Calculated properties

Calculations on MgHfV<sub>2</sub>O<sub>6</sub> [P1] with r2SCAN+U and HSE06 yield an electronic permittivity of 4.44, an ionic permittivity of 10.2, a refractive index of 2.11, a birefringence of 0.067, a reflectance below the gap of 0.127 and an electronic polarisability of 13.7 Å³ per formula unit.
With r2SCAN, we obtain for KCr<sub>3</sub>Se<sub>3</sub> [P6<sub>3</sub>/m] (at 300 K) a lattice thermal conductivity within one 100 nm grain (a) of 0.37 W/(m K), a lattice thermal conductivity within one 100 nm grain (b) of 0.37 W/(m K) and a lattice thermal conductivity within one 100 nm grain (c) of 4.5 W/(m K).
Calculations on Gd<sub>3</sub>ScO<sub>6</sub> [Cmc2<sub>1</sub>] with r2SCAN yield a mean phonon frequency (Gd) of 139 cm-1, a mean phonon frequency (Sc) of 304 cm-1 and a mean phonon frequency (O) of 390 cm-1.
With r2SCAN+rVV10, we obtain for KBiTe2 [R-3m] (at 300 K) a lattice thermal conductivity within one 100 nm grain (a) of 1.6 W/(m K), a lattice thermal conductivity within one 100 nm grain (b) of 1.6 W/(m K) and a lattice thermal conductivity within one 100 nm grain (c) of 1.1 W/(m K).